Computed values

Co3Ti2Sc (space group P4/mmm, tetragonal)
functional: DFT (PBEsol)
cell volume per atom: 13.3 Å^3/atom

ScBaGeF (space group P4/nmm, tetragonal)
functional: r2SCAN+D3(BJ)
cell volume per atom: 24.9 Å^3/atom

In2TeS (space group R3m, rhombohedral)
functional: PET-MAD-S 1.6 (machine-learned potential)
cell volume per atom: 27.4 Å^3/atom

CuRuZrSc (space group F-43m, cubic)
functional: mBEEF
cell volume per atom: 17.0 Å^3/atom